DFT results

CHCHCO* fragmentation step giving C<sub>2</sub>H<sub>2</sub>* + CO* on an Rh(211) slab by rev-vdW-DF2 (remark: this method missed its lab check) => activation barrier relative to the adsorbed reactant 0.44 eV
elementary step CH<sub>3</sub>C(CH<sub>2</sub>)OH* + * → CH<sub>3</sub>C(CH)OH* + H* on Mo(110) by optB88-vdW//rev-vdW-DF2 (remark: the same calculation in rev-vdW-DF2 missed its lab check) => activation barrier relative to the adsorbed reactant 0.45 eV, apparent activation energy relative to the gas-phase reactant -1.37 eV
elementary step RuH(PF<sub>3</sub>)* + * → Ru(PF<sub>3</sub>)* + H* on Ru(0001) by RPBE//rev-vdW-DF2 (remark: a bond is so stretched that an adsorbate may be little more than its pieces; a ligand is bound by another atom than usual) => activation barrier relative to the adsorbed reactant 0.22 eV
the reaction BF2* → BF* + F* on Ir(111) by r2SCAN+rVV10//rev-vdW-DF2 (remark: the same calculation in rev-vdW-DF2 missed its lab check) => activation barrier relative to the adsorbed reactant 0.92 eV
elementary step CH<sub>3</sub>NH* + * → CH<sub>2</sub>NH* + H* on Cu(111) by r2SCAN+rVV10//rev-vdW-DF2 (remark: the same calculation in rev-vdW-DF2 missed its lab check) => activation barrier relative to the adsorbed reactant 1.11 eV
the reaction Mo(C6H6)2* → Mo(C6H6)* + C6H6* on Si-terminated tetragonal MoSi2(112) by optB88-vdW//rev-vdW-DF2 (remark: the same calculation in rev-vdW-DF2 missed its lab check; the path may rise further; only an estimate, as no saddle converged) => activation barrier relative to the adsorbed reactant 2.06 eV, apparent activation energy relative to the gas-phase reactant 0.89 eV
dissociation of adsorbed AlClI<sub>3</sub> into adsorbed AlI<sub>3</sub> and Cl on the Al/Co-terminated CoAl(110) surface by r2SCAN+rVV10//rev-vdW-DF2 (remark: the same calculation in rev-vdW-DF2 missed its lab check; a lower path, on which other bonds change too, may exist; the saddle is mainly another motion than the bond's breaking; the slab's lower magnetic state isn't used) => activation barrier relative to the adsorbed reactant 0.64 eV
elementary step CH<sub>3</sub>CH<sub>2</sub>CH<sub>2</sub>* → CH<sub>3</sub>CHCH<sub>2</sub>* + H* over the silicon-terminated (021) facet of C49-phase TiSi<sub>2</sub> (axis convention a < c < b) by optB88-vdW//rev-vdW-DF2 (remark: the same calculation in rev-vdW-DF2 missed its lab check) => activation barrier relative to the adsorbed reactant 1.54 eV